Relaxed structures from a DFT study of MoF6 adsorbed on Mo(321) precovered with 10.8 O per nm²

They can include metastable forms and reference structures, such as a clean host or a free molecule. Learned potentials proposed many of the starting structures, and made any amorphous part.

A slab (F6Mo67O12), relaxed in rev-vdW-DF2 with the first 30 atoms held:
85
Lattice="9.9571 0 0 -1.9914 11.1768 0 0 0 25" pbc="T T F"
Mo 0 0 6
Mo 7.966 1.863 6
Mo 5.974 3.726 6
Mo 3.983 5.588 6
Mo 1.991 7.451 6
Mo 0 9.314 6
Mo 2.987 0.532 6.841
Mo 0.996 2.395 6.841
Mo 8.961 4.258 6.841
Mo 6.97 6.121 6.841
Mo 4.978 7.983 6.841
Mo 2.987 9.846 6.841
Mo 5.974 1.065 7.683
Mo 3.983 2.927 7.683
Mo 1.991 4.79 7.683
Mo 0 6.653 7.683
Mo 7.966 8.516 7.683
Mo 5.974 10.379 7.683
Mo 8.961 1.597 8.525
Mo 6.97 3.46 8.525
Mo 4.978 5.322 8.525
Mo 2.987 7.185 8.525
Mo 0.996 9.048 8.525
Mo -0.996 10.911 8.525
Mo 3.983 0.266 9.366
Mo 1.991 2.129 9.366
Mo 0 3.992 9.366
Mo 7.966 5.854 9.366
Mo 5.974 7.717 9.366
Mo 3.983 9.58 9.366
Mo 6.98 0.796 10.199
Mo 4.982 2.661 10.185
Mo 2.981 4.528 10.18
Mo 0.981 6.4 10.207
Mo -0.993 8.246 10.179
Mo 6.989 10.133 10.196
Mo 5.978 5.048 11.046
Mo 0.031 1.338 11.054
Mo 7.977 3.207 11.075
Mo 3.972 6.919 11.081
Mo 2.011 8.763 11.079
Mo 0.032 10.635 11.07
Mo 6.928 7.489 11.837
Mo 4.988 0.014 11.942
Mo 2.992 1.886 11.893
Mo 0.983 3.747 11.924
Mo 8.909 5.634 11.939
Mo 4.955 9.342 11.952
Mo 8.071 0.534 12.709
Mo 6.049 2.381 12.716
Mo 4 4.215 12.728
Mo 1.952 6.071 12.729
Mo 8.027 9.789 12.673
Mo -0.033 8.016 12.753
Mo 1.007 1.142 13.61
Mo 8.97 3.088 13.637
Mo 6.861 4.973 13.634
Mo 4.897 6.728 13.554
Mo 1.085 10.518 13.558
Mo 2.821 8.606 13.723
O 7.324 1.672 14.227
O 5.299 3.537 14.221
O 3.284 5.409 14.205
O 1.222 7.224 14.234
O 7.221 10.804 14.238
Mo 5.834 9.188 14.34
Mo 7.741 7.366 14.398
Mo 5.923 0.129 14.472
Mo 3.786 1.931 14.501
Mo 1.807 3.745 14.542
Mo -0.186 5.604 14.595
O 2.418 0.581 14.986
O 0.375 2.425 15.024
O 8.263 4.364 15.033
O 4.368 7.988 15.002
F 1.695 9.356 15.432
O 3.079 3.08 15.831
O -1.192 6.921 15.823
O 1.002 4.941 15.871
F 5.166 10.306 16.03
F 5.212 1.331 16.09
Mo 3.053 10.431 16.746
F 3.258 8.712 17.357
F 1.423 10.948 17.405
F 6.031 0.01 18.11

A slab (F6Mo67O12, net moment 0.6 μB), relaxed in rev-vdW-DF2 with the first 30 atoms held:
85
Lattice="9.9571 0 0 -1.9914 11.1768 0 0 0 25" pbc="T T F"
Mo 0 0 6
Mo 7.966 1.863 6
Mo 5.974 3.726 6
Mo 3.983 5.588 6
Mo 1.991 7.451 6
Mo 0 9.314 6
Mo 2.987 0.532 6.841
Mo 0.996 2.395 6.841
Mo 8.961 4.258 6.841
Mo 6.97 6.121 6.841
Mo 4.978 7.983 6.841
Mo 2.987 9.846 6.841
Mo 5.974 1.065 7.683
Mo 3.983 2.927 7.683
Mo 1.991 4.79 7.683
Mo 0 6.653 7.683
Mo 7.966 8.516 7.683
Mo 5.974 10.379 7.683
Mo 8.961 1.597 8.525
Mo 6.97 3.46 8.525
Mo 4.978 5.322 8.525
Mo 2.987 7.185 8.525
Mo 0.996 9.048 8.525
Mo -0.996 10.911 8.525
Mo 3.983 0.266 9.366
Mo 1.991 2.129 9.366
Mo 0 3.992 9.366
Mo 7.966 5.854 9.366
Mo 5.974 7.717 9.366
Mo 3.983 9.58 9.366
Mo 6.981 0.797 10.199
Mo 4.983 2.662 10.184
Mo 2.981 4.529 10.18
Mo 0.981 6.399 10.208
Mo -0.993 8.246 10.179
Mo 6.989 10.134 10.196
Mo 5.978 5.049 11.047
Mo 0.031 1.337 11.054
Mo 7.979 3.207 11.075
Mo 3.972 6.919 11.081
Mo 2.01 8.763 11.078
Mo 0.031 10.635 11.069
Mo 6.928 7.49 11.839
Mo 4.988 0.015 11.938
Mo 2.992 1.887 11.893
Mo 0.985 3.747 11.926
Mo 8.909 5.634 11.94
Mo 4.954 9.342 11.951
Mo 8.072 0.534 12.709
Mo 6.052 2.383 12.715
Mo 4.002 4.214 12.729
Mo 1.952 6.072 12.729
Mo 8.025 9.789 12.674
Mo -0.034 8.016 12.754
Mo 1.011 1.142 13.61
Mo 8.971 3.087 13.637
Mo 6.862 4.973 13.636
Mo 4.895 6.729 13.556
Mo 1.085 10.516 13.555
Mo 2.823 8.607 13.721
O 7.322 1.669 14.227
O 5.301 3.535 14.223
O 3.285 5.408 14.206
O 1.22 7.223 14.235
O 7.217 10.8 14.241
Mo 5.827 9.191 14.342
Mo 7.74 7.364 14.399
Mo 5.922 0.124 14.458
Mo 3.794 1.924 14.498
Mo 1.809 3.744 14.544
Mo -0.186 5.604 14.596
O 2.422 0.578 14.985
O 0.377 2.424 15.024
O 8.264 4.362 15.033
O 4.364 7.99 15.006
F 1.694 9.358 15.428
O 3.084 3.075 15.828
O -1.192 6.92 15.823
O 1.004 4.939 15.871
F 5.147 10.316 16.03
F 5.216 1.304 16.093
Mo 3.043 10.415 16.773
F 3.237 8.692 17.381
F 1.408 10.92 17.433
F 4.03 11.168 18.141

A slab (F6Mo67O12, net moment 0.7 μB), relaxed in rev-vdW-DF2 with the first 30 atoms held:
85
Lattice="9.9571 0 0 -1.9914 11.1768 0 0 0 25" pbc="T T F"
Mo 0 0 6
Mo 7.966 1.863 6
Mo 5.974 3.726 6
Mo 3.983 5.588 6
Mo 1.991 7.451 6
Mo 0 9.314 6
Mo 2.987 0.532 6.841
Mo 0.996 2.395 6.841
Mo 8.961 4.258 6.841
Mo 6.97 6.121 6.841
Mo 4.978 7.983 6.841
Mo 2.987 9.846 6.841
Mo 5.974 1.065 7.683
Mo 3.983 2.927 7.683
Mo 1.991 4.79 7.683
Mo 0 6.653 7.683
Mo 7.966 8.516 7.683
Mo 5.974 10.379 7.683
Mo 8.961 1.597 8.525
Mo 6.97 3.46 8.525
Mo 4.978 5.322 8.525
Mo 2.987 7.185 8.525
Mo 0.996 9.048 8.525
Mo -0.996 10.911 8.525
Mo 3.983 0.266 9.366
Mo 1.991 2.129 9.366
Mo 0 3.992 9.366
Mo 7.966 5.854 9.366
Mo 5.974 7.717 9.366
Mo 3.983 9.58 9.366
Mo 6.978 0.804 10.188
Mo 4.977 2.661 10.185
Mo 2.983 4.53 10.179
Mo 0.99 6.402 10.198
Mo -0.996 8.249 10.179
Mo 6.987 10.127 10.205
Mo 0.026 1.337 11.057
Mo 7.974 3.196 11.065
Mo 5.977 5.049 11.051
Mo 3.983 6.923 11.089
Mo 2.002 8.765 11.07
Mo 0.028 10.64 11.075
Mo 4.984 0.018 11.931
Mo 2.991 1.891 11.891
Mo 0.981 3.748 11.934
Mo 8.931 5.614 11.888
Mo 6.938 7.487 11.878
Mo 4.938 9.358 11.938
Mo 8.047 0.513 12.719
Mo 6.056 2.383 12.725
Mo 3.99 4.215 12.736
Mo 1.979 6.074 12.715
Mo -0.001 8.019 12.738
Mo 8.02 9.785 12.688
Mo 0.99 1.147 13.623
Mo 8.95 3.083 13.629
Mo 6.883 4.931 13.623
Mo 4.912 6.755 13.566
Mo 1.091 10.529 13.565
Mo 2.854 8.634 13.719
O 7.31 1.654 14.244
O 5.269 3.513 14.235
O 3.297 5.426 14.207
O 1.228 7.219 14.213
O 7.244 10.857 14.229
Mo 7.741 7.381 14.327
Mo 5.923 0.106 14.478
Mo 3.785 1.926 14.469
Mo -0.21 5.609 14.506
Mo 5.783 9.235 14.461
Mo 1.789 3.765 14.594
O 2.405 0.585 14.986
O 0.354 2.444 15.036
O 8.25 4.388 15.038
O 4.335 7.987 15.036
F 1.669 9.351 15.423
O 7.096 8.398 15.722
O 3.045 3.082 15.823
O 0.935 4.996 15.856
F 5.173 1.284 16.1
F 5.058 10.401 16.122
Mo 2.957 10.415 16.816
F 3.157 8.691 17.419
F 1.298 10.894 17.435
F 5.864 0.011 18.224

A slab (F6Mo67O12), relaxed in rev-vdW-DF2 with the first 30 atoms held:
85
Lattice="9.9571 0 0 -1.9914 11.1768 0 0 0 25" pbc="T T F"
Mo 0 0 6
Mo 7.966 1.863 6
Mo 5.974 3.726 6
Mo 3.983 5.588 6
Mo 1.991 7.451 6
Mo 0 9.314 6
Mo 2.987 0.532 6.841
Mo 0.996 2.395 6.841
Mo 8.961 4.258 6.841
Mo 6.97 6.121 6.841
Mo 4.978 7.983 6.841
Mo 2.987 9.846 6.841
Mo 5.974 1.065 7.683
Mo 3.983 2.927 7.683
Mo 1.991 4.79 7.683
Mo 0 6.653 7.683
Mo 7.966 8.516 7.683
Mo 5.974 10.379 7.683
Mo 8.961 1.597 8.525
Mo 6.97 3.46 8.525
Mo 4.978 5.322 8.525
Mo 2.987 7.185 8.525
Mo 0.996 9.048 8.525
Mo -0.996 10.911 8.525
Mo 3.983 0.266 9.366
Mo 1.991 2.129 9.366
Mo 0 3.992 9.366
Mo 7.966 5.854 9.366
Mo 5.974 7.717 9.366
Mo 3.983 9.58 9.366
Mo 6.976 0.801 10.178
Mo 4.97 2.667 10.188
Mo 2.976 4.544 10.209
Mo 0.991 6.398 10.203
Mo -0.981 8.246 10.186
Mo 6.996 10.108 10.217
Mo 7.979 3.182 11.035
Mo 1.995 8.77 11.05
Mo 0.026 1.341 11.062
Mo 5.973 5.048 11.076
Mo 3.984 6.924 11.064
Mo 0.036 10.635 11.072
Mo 4.981 0.016 11.918
Mo 2.986 1.887 11.894
Mo 0.956 3.763 11.939
Mo 8.936 5.61 11.854
Mo 6.946 7.461 11.945
Mo 4.953 9.347 11.912
Mo 8.044 0.519 12.697
Mo 6.028 2.362 12.707
Mo 3.957 4.203 12.746
Mo 7.983 9.79 12.654
Mo 1.997 6.152 12.759
Mo 0.035 7.995 12.762
Mo 6.913 4.82 13.536
Mo 1.097 10.471 13.541
Mo 1.001 1.113 13.612
Mo 8.926 3.097 13.61
Mo 4.837 6.747 13.615
Mo 3.023 8.67 13.612
O 7.333 1.681 14.224
O 5.257 3.476 14.224
O 7.293 10.907 14.201
O 3.212 5.363 14.254
Mo -0.146 5.571 14.44
Mo 5.931 0.135 14.497
Mo 3.779 1.864 14.477
Mo 1.825 3.681 14.528
Mo 7.632 7.332 14.516
Mo 5.839 9.306 14.467
O -0.422 7.557 14.738
O 2.392 0.507 14.977
O 0.33 2.423 14.992
O 6.235 6.031 14.984
O 4.361 8.065 15.035
F 1.712 9.131 15.31
O 3.019 3 15.832
O 0.842 4.905 15.801
O 7.051 8.545 15.809
F 5.134 1.233 16.123
F 5.084 10.448 16.127
Mo 2.938 10.296 16.703
F 3.174 8.589 17.33
F 1.247 10.694 17.284
F 3.748 11.07 18.171

A slab (F6Mo67O12, net moment 0.7 μB), relaxed in rev-vdW-DF2 with the first 30 atoms held:
85
Lattice="9.9571 0 0 -1.9914 11.1768 0 0 0 25" pbc="T T F"
Mo 0 0 6
Mo 7.966 1.863 6
Mo 5.974 3.726 6
Mo 3.983 5.588 6
Mo 1.991 7.451 6
Mo 0 9.314 6
Mo 2.987 0.532 6.841
Mo 0.996 2.395 6.841
Mo 8.961 4.258 6.841
Mo 6.97 6.121 6.841
Mo 4.978 7.983 6.841
Mo 2.987 9.846 6.841
Mo 5.974 1.065 7.683
Mo 3.983 2.927 7.683
Mo 1.991 4.79 7.683
Mo 0 6.653 7.683
Mo 7.966 8.516 7.683
Mo 5.974 10.379 7.683
Mo 8.961 1.597 8.525
Mo 6.97 3.46 8.525
Mo 4.978 5.322 8.525
Mo 2.987 7.185 8.525
Mo 0.996 9.048 8.525
Mo -0.996 10.911 8.525
Mo 3.983 0.266 9.366
Mo 1.991 2.129 9.366
Mo 0 3.992 9.366
Mo 7.966 5.854 9.366
Mo 5.974 7.717 9.366
Mo 3.983 9.58 9.366
Mo 7.002 0.792 10.216
Mo 4.998 2.664 10.178
Mo 2.979 4.531 10.177
Mo 0.983 6.406 10.191
Mo -1.009 8.262 10.204
Mo 6.996 10.089 10.192
Mo 0.043 1.316 11.042
Mo 7.987 3.205 11.045
Mo 5.981 5.068 11.054
Mo 3.979 6.93 11.068
Mo 1.996 8.765 11.071
Mo 0.01 10.619 11.077
Mo 4.97 0.001 11.917
Mo 3.008 1.888 11.891
Mo 0.996 3.749 11.89
Mo 8.943 5.601 11.896
Mo 6.96 7.472 11.96
Mo 4.947 9.312 11.951
Mo 8.06 0.505 12.629
Mo 6.033 2.379 12.709
Mo 4.051 4.263 12.691
Mo 1.993 6.092 12.716
Mo -0.024 7.975 12.737
Mo 8.011 9.84 12.848
Mo 1.06 1.148 13.549
Mo 8.983 3.002 13.601
Mo 6.948 4.929 13.619
Mo 4.855 6.757 13.648
Mo 1.099 10.561 13.577
Mo 2.742 8.565 13.72
O 7.354 1.634 14.193
O 5.244 3.496 14.233
O 3.25 5.35 14.218
O 1.207 7.211 14.233
Mo 5.977 0.086 14.386
Mo 3.797 1.988 14.399
Mo 1.797 3.776 14.444
Mo 5.618 9.146 14.402
Mo -0.244 5.641 14.514
Mo 7.656 7.419 14.737
O 7.592 9.408 14.805
O 2.439 0.676 14.982
O 0.438 2.401 14.976
O 8.318 4.278 15.013
O 6.217 6.125 15.074
O 4.149 7.982 15.088
F 1.646 9.382 15.422
O 1.057 4.874 15.762
O -1.065 6.834 15.93
F 5.13 1.317 15.99
F 5.095 10.349 16.102
Mo 2.991 10.46 16.768
F 1.341 10.975 17.403
F 3.142 8.769 17.473
F 5.914 0.126 18.126

A slab (Mo66O12), relaxed in rev-vdW-DF2 with the first 30 atoms held:
78
Lattice="9.9571 0 0 -1.9914 11.1768 0 0 0 25" pbc="T T F"
Mo 0 0 6
Mo 7.966 1.863 6
Mo 5.974 3.726 6
Mo 3.983 5.588 6
Mo 1.991 7.451 6
Mo 0 9.314 6
Mo 2.987 0.532 6.841
Mo 0.996 2.395 6.841
Mo 8.961 4.258 6.841
Mo 6.97 6.121 6.841
Mo 4.978 7.983 6.841
Mo 2.987 9.846 6.841
Mo 5.974 1.065 7.683
Mo 3.983 2.927 7.683
Mo 1.991 4.79 7.683
Mo 0 6.653 7.683
Mo 7.966 8.516 7.683
Mo 5.974 10.379 7.683
Mo 8.961 1.597 8.525
Mo 6.97 3.46 8.525
Mo 4.978 5.322 8.525
Mo 2.987 7.185 8.525
Mo 0.996 9.048 8.525
Mo -0.996 10.911 8.525
Mo 3.983 0.266 9.366
Mo 1.991 2.129 9.366
Mo 0 3.992 9.366
Mo 7.966 5.854 9.366
Mo 5.974 7.717 9.366
Mo 3.983 9.58 9.366
Mo 7.007 0.8 10.21
Mo 5.002 2.667 10.185
Mo 2.982 4.522 10.195
Mo 0.983 6.396 10.195
Mo -1.003 8.257 10.21
Mo 6.992 10.092 10.215
Mo 7.998 3.21 11.049
Mo 0.052 1.318 11.051
Mo 5.985 5.07 11.06
Mo 3.979 6.911 11.073
Mo 2.001 8.754 11.056
Mo 0 10.615 11.065
Mo 4.983 0.003 11.877
Mo 3.023 1.879 11.908
Mo 1.01 3.738 11.907
Mo 8.953 5.597 11.908
Mo 4.953 9.297 11.938
Mo 6.965 7.455 11.959
Mo 8.062 0.533 12.643
Mo 6.082 2.429 12.713
Mo 4.067 4.256 12.716
Mo 1.984 6.074 12.74
Mo -0.024 7.98 12.767
Mo 7.992 9.822 12.855
Mo 1.076 10.488 13.495
Mo 1.037 1.115 13.553
Mo 8.986 3.003 13.631
Mo 6.971 4.944 13.628
Mo 4.835 6.725 13.63
Mo 2.74 8.583 13.662
O 7.351 1.654 14.236
O 3.243 5.324 14.244
Mo 4.045 11.165 14.16
Mo 3.816 1.862 14.342
O 5.187 3.402 14.279
O 1.231 7.242 14.275
Mo 5.532 9.206 14.445
Mo 1.796 3.751 14.458
Mo -0.239 5.658 14.532
Mo 7.639 7.478 14.749
O 7.497 9.471 14.837
O 2.478 0.556 14.97
O 0.445 2.368 14.998
O 8.323 4.298 15.034
O 6.226 6.159 15.07
O 4.118 7.995 15.076
O 1.057 4.863 15.768
O -1.074 6.875 15.925
